Computed values

Within r2SCAN, a (112̄2)-oriented surface of hexagonal KAuTe [#194] is found to have a γ_surf of 0.28 J m⁻².